compound  case  functional  remark  ΔE_seg for the most stable segregation site, bulk Mo substitutional reference (negative = attractive) [eV]
Sc-doped Σ11 (332)[11̄0] symmetric tilt grain boundary in bcc Mo  1 solute atom per 0.93 nm²  RPBE  the same calculation in r2SCAN missed its lab check  -0.52